Simulation summary

At the PBEsol ΔSCF on r²SCAN+rVV10 geometries level, a surface Hf atom (bonded to 6 O, and to N of the adsorbate; 1.5 Å below the adsorbate-free surface's top heavy atom) beside the adsorbed product of the step O-H* + O-Hf(NEt2)3* → (O)2Hf(NEt2)2* + HNEt2 (earlier: Hf(NEt2)4 binds at O-H and loses NEt2 as HNEt2) on hydroxylated monoclinic HfO2(-111), with 2.3 terminal OH and 2.3 bridging OH per nm² (coverage 0.76 per nm²) (remark: its lab check passed, but had no case like this; the product may have lower forms; less sure for a transition metal in a compound) shows a hafnium 4f7/2 core-electron binding energy shift (ΔCEBE) from the same level in the substrate of -0.16 eV.

At the r²SCAN ΔSCF on r²SCAN+rVV10 geometries level, a Hf atom (in C10H11HfO; bonded to O and 10 C, and to O of the surface) of the adsorbed product of the step O-Hf(C5H5)2Cl* + H2O → O-Hf(C5H5)2(OH)* + HCl (earlier: HfCp2Cl2 binds at O-H and loses Cl as HCl) on OH-terminated α-cristobalite SiO$_{2}$(101) bearing 4.9 single Si–OH groups per square nanometer (coverage 0.61 × 10¹⁴ cm⁻²) (remark: not checked against measurements; the product may have lower forms; less sure for a transition metal in a compound) shows a core-level Hf 4f7/2 binding-energy shift (relative to Hf bonded to 2 Cl and 10 C in gaseous HfCp2Cl2) of -0.24 eV, an initial-state part of the Hf 4f7/2 shift (relative to Hf bonded to 2 Cl and 10 C in gaseous HfCp2Cl2) of 0.14 eV and a final-state (screening) part of the Hf 4f7/2 shift (relative to Hf bonded to 2 Cl and 10 C in gaseous HfCp2Cl2) of -0.38 eV.